Calculated properties

Calculations on Mg on In's site next to Ti on In's site in bixbyite In2O3 [Ia-3] (charge +1, spin 1/2, on the In site with 6 O at a mean 2.18 Å and the In site with 6 O at a mean 2.19 Å, about C1 symmetry, nucleus: Mg with 6 O at 2.07 to 2.48 Å, part of the defect, 2.48 Å from the atom with the most spin) with DD-PBE0 on HSE06 geometries (remark: a lower, rearranged state exists) yield a ²⁵Mg quadrupolar coupling constant CQ of 7.57 MHz and a Voronoi spin population of the atom of -0.002 electrons.
Calculations on layered hexagonal (held flat) GaN with Mg on 6.25% of the cation sites and Mo on 2.08% of the cation sites (stress-free, one quasi-random Ga44Mg3MoN48 cell) with r2SCAN+rVV10 yield a N effective coordination number of 3.6 and a mean bond length of nitrogen atoms of 1.950 Å.
Calculations on the reaction Ti(N(CH3)2)3(Cp)* → Ti(N(CH3)2)3* + (Cp)* on Si-terminated C54-TiSi2(111) precovered with 13.2 H per nm² (lateral cell area: 1.82 nm²) with rev-vdW-DF2 (remark: this method missed its lab check on clean surfaces' barriers; the surface itself rearranges; counts from the reactant's rearranged layer; the top may be too high, as its layer is in a higher form than the reactant's; the search may have missed a lower arrangement of the layer; may include a further rebuilding of the surface; it binds differently on the clean surface) yield a change in transition-state energy from the clean surface, with both energies relative to the gas of 0.89 eV.
With rev-vdW-DF2, we obtain for the reaction SiH3Cl* → SiH2Cl* + H* on Si-terminated Mo3Si(110) precovered with 3.0 CO per nm² (lateral cell area: 1.35 nm²) (remark: this method missed its lab check on clean surfaces' barriers) a barrier height from the adsorbed reactant to the transition state of 0.18 eV, a reverse activation barrier from the separately adsorbed products of 0.01 eV, an apparent activation energy relative to the gas-phase reactant of -1.34 eV and a change in transition-state energy from the clean surface, with both energies relative to the gas of 0.06 eV.
With B3LYP-D4/C-PCM, we obtain for the second transition state in the aqueous cleavage of the Ge-N bond of GeF3-NH2 (a cluster model of the oxidised surface of a nitride of Ge) by OH⁻ (3 further explicit waters, etchant at 1 mol/L, associative path; at this point: Ge-O forms) a germanium–nitrogen separation along the bond to the leaving group of 1.867 Å, an imaginary-mode frequency νi (magnitude) of 84 1/cm, a r(Ge–O, forming) of 2.735 Å and an angle between the forming bond and the leaving-group bond of 80 deg.
Calculations on HF dissociation (HF* → F* + H*) on Al3Ta(110), Al terminated, at a F precoverage of 17.2 per nm² (lateral cell area: 1.4 nm²) with harmonic transition-state theory on RPBE//rev-vdW-DF2 (remark: the surface itself rearranges; the layer rearranges into a lower form than its reference; the layer has a lower arrangement that the search missed; counts from the reactant's rearranged layer; the top may be too high, as its layer is in a higher form than the reactant's; may include a further rebuilding of the surface; the layer is metastable) yield a log10 of the forward rate coefficient in s⁻¹ at 200 °C of -4.3, a log10 of the forward rate coefficient in s⁻¹ at 300 °C of -1.2, a log10 of the forward rate coefficient in s⁻¹ at 400 °C of 0.9 and a log10(k_rev/s⁻¹) at 300 °C, per site at unit coverages of -7.5.
With HISS, we obtain for Nb on In's site in zinc-blende InP [F-43m] (net spin 0 μB at charge +2 and 1 μB at charge +1) (remark: such barriers missed their lab check, and real ones can be far lower) a non-radiative electron-capture barrier by Marcus theory, starting from charge state +2 of 2.11 eV, a classical hole capture barrier at charge +1 from the configuration coordinate diagram of 0.00 eV and a Marcus hole-capture barrier, q = +1 of 0.00 eV.
With HSE06, we obtain for N substituting for O near the a-HfO2/a-InGaZn4O7 interface (z = 1.9 Å into a-InGaZn4O7 (z = 0 at interface 2), bonding neighbors: 1 Ga, 1 In, 2 Zn) (remark: one site in one model; this method missed its lab check) an isotropic 14N hyperfine splitting constant of the atom bearing the most spin density, in the 0 charge state of 30.7 MHz.